First-principles data

Pt4PdNi (space group P4/mmm) / r2SCAN / g(E_F): 1.08 per eV per atom
Ni4V3Si4 (space group Immm) / r2SCAN / stiffness coefficient c11: 283 GPa / stiffness coefficient c12: 113 GPa / stiffness coefficient c13: 102 GPa / stiffness coefficient c22: 304 GPa / stiffness coefficient c23: 92.0 GPa / stiffness coefficient c33: 367 GPa
CuLaBaTe2Se (space group Cmcm) / r²SCAN+rVV10 / magnitude of e²qQ/h at the La site: 19.4 MHz / highest nuclear quadrupole resonance frequency of lanthanum: 4.16 MHz / principal component of the electric field gradient at the copper site: -1.15 ×10²¹ V/m² / Cu quadrupolar asymmetry parameter η_Q: 0.33 / magnitude of e²qQ/h at the Cu site: 6.11 MHz / highest nuclear quadrupole resonance frequency of copper: 3.11 MHz
FrMoS2O8 (space group P-3) / r²SCAN+U / nearest-neighbour S–O distance: 1.45 angstrom / nearest-neighbour Mo–O distance: 2.12 angstrom / nearest-neighbour Fr–O distance: 3.18 angstrom